Simulation summary

[r²SCAN+rVV10] TlOsOCl4 (space group #12): calculated smallest direct band-gap energy Eg,dir = 0.16 eV, calculated band gap including spin-orbit coupling = 0.11 eV
[r²SCAN+rVV10] Li2YBiTe4 (space group #10): calculated smallest direct band-gap energy Eg,dir = 1.82 eV, calculated band gap including spin-orbit coupling = 1.09 eV
[HSE06] C38H8F20Mo2N2O8 (space group P-1): calculated smallest direct band-gap energy Eg,dir = 1.94 eV, calculated band gap including spin-orbit coupling = 1.93 eV
[HSE06] lead uranate (space group #15): calculated smallest direct band-gap energy Eg,dir = 3.68 eV, calculated band gap including spin-orbit coupling = 3.31 eV, calculated smallest direct gap including spin–orbit coupling (SOC) = 3.33 eV